| compound | space group | system | theory | result |
|---|---|---|---|---|
| CoNi$_2$Ga$_3$ | P4/mmm, no. 123 | - | HSEsol | theoretical band gap 0.00 eV |
| lanthanum vanadate | I4$_1$/a, no. 88 | (001) surface, 14.8 Å thick film | r²SCAN | specific surface energy 0.73 J/m2 |